First-principles data

With DFT-r2SCAN, we obtain for the (110) surface of Sr2GaTaO6 (I4/m) a γ_surf of 1.38 J m-2. Calculations on a (012)-oriented KMnCl3 surface (Pnma) with r2SCAN+rVV10 yield a γ_surf of 0.39 J m-2. With r2SCAN+rVV10, we obtain for a (116)-oriented In2PbSe surface (I-42d) a γ_surf of 0.48 J m-2. Calculations on a (001)-oriented AuPb3 surface (I-42m) with r2SCAN+rVV10 yield a γ_surf of 0.54 J m-2. With DFT-r2SCAN, we obtain for a (211)-oriented MnP-type ZrTe surface a γ_surf of 0.91 J m-2. Calculations on the (100) surface of Li2SnSe3 (Cc) with DFT-r2SCAN yield a γ_surf of 0.30 J m-2. With DFT-r2SCAN, we obtain for a (112)-oriented CaAu2 surface (Imma) a γ_surf of 0.83 J m-2. Calculations on a (110)-oriented Mn2Co3Al surface (Cmmm) with DFT-r2SCAN yield a γ_surf of 2.49 J m-2. With DFT-r2SCAN, we obtain for a (110)-oriented MgHgSi2As4 surface (I-4) a γ_surf of 0.63 J m-2. Calculations on a (211)-oriented Mn3FeGe2 surface (Amm2) with r2SCAN+rVV10 yield a γ_surf of 1.46 J m-2. With DFT-r2SCAN, we obtain for the (103) surface of GdCo2Ge2 (I4/mmm) a γ_surf of 1.26 J m-2. Calculations on a (101)-oriented BaAg2SiS4 surface (I-42m) with r2SCAN+rVV10 yield a γ_surf of 0.64 J m-2. With DFT-r2SCAN, we obtain for a (11-20)-oriented ferroelectric LiNbO3 surface a γ_surf of 1.19 J m-2. Calculations on the (010) surface of Sc3P2S (Immm) with DFT-r2SCAN yield a γ_surf of 0.78 J m-2. Calculations on a (010)-oriented Sc3GeSe2 surface (Immm) with DFT-r2SCAN yield a γ_surf of 0.67 J m-2. Calculations on the (110) surface of In8As7P (F-43m) with r2SCAN+rVV10 yield a γ_surf of 0.71 J m-2. Calculations on a (01-11)-oriented K3V3O8 surface (P-3m1) with DFT-r2SCAN (remark: may be polar) yield a γ_surf of 0.58 J m-2. Calculations on the (110) surface of Na7Tl (Fm-3m) with DFT-r2SCAN (remark: perhaps lowered by a distortion) yield a γ_surf of 0.24 J m-2. Calculations on a (010)-oriented P2Te3 surface (P2_1/c) with r2SCAN+rVV10 yield a γ_surf of 0.19 J m-2. Calculations on a (210)-oriented K2SnS3 surface (P-1) with DFT-r2SCAN yield a γ_surf of 0.19 J m-2. Calculations on a (10-13)-oriented ScCu3Al2 surface (P-3m1) with DFT-r2SCAN yield a γ_surf of 1.34 J m-2. Calculations on a (101)-oriented La3In4Ge surface (I4/mcm) with r2SCAN+rVV10 yield a γ_surf of 1.05 J m-2. Calculations on a (10-2)-oriented BaCuTe2 surface (P2_1/c) with DFT-r2SCAN yield a γ_surf of 0.18 J m-2. With DFT-r2SCAN, we obtain for the (20-1) surface of CsAg3Te3 (C2/m) (remark: perhaps lowered by a distortion) a γ_surf of 0.21 J m-2. With DFT-r2SCAN, we obtain for a (1-11)-oriented Hf3ZrO8 surface (P1) a γ_surf of 1.42 J m-2. Calculations on a (331)-oriented half-Heusler CoMnTe surface with DFT-r2SCAN yield a γ_surf of 1.09 J m-2. With DFT-r2SCAN, we obtain for a (01-11)-oriented GeSi7O16 surface (P3_121) a γ_surf of 1.31 J m-2. With DFT-r2SCAN, we obtain for the (10-3) surface of MnFe4Ga (P-1) a γ_surf of 2.01 J m-2. With DFT-r2SCAN, we obtain for a (21-30)-oriented Fe6Ge2B surface (P-62m) a γ_surf of 1.80 J m-2. With DFT-r2SCAN, we obtain for a (101)-oriented TaVB3 surface (Cmcm) a γ_surf of 2.80 J m-2. With DFT-r2SCAN, we obtain for the (104) surface of PdCu5Al2 (P4/mmm) a γ_surf of 1.54 J m-2. With r2SCAN+rVV10, we obtain for the (-111) surface of Cu2ZnSnTe2Se2 (P1) (remark: may be polar) a γ_surf of 0.53 J m-2.